Q: What does r2SCAN give for Sc₆Zr₃SO₂ in C2/m, no. 12?
A: The polycrystalline shear wave velocity is 3.125 km s⁻¹ and the Debye temperature Θ_D from the average sound velocity is 388.8 K.

Task: estimate the PBEsol result for a neutral Ir vacancy defect (site 1 of 3) in La₂Ir₄ZnGe₃ in P4̄m2, no. 115 (30 atoms per supercell, pure elements as reference).
Answer: formation energy E_f 1.58 eV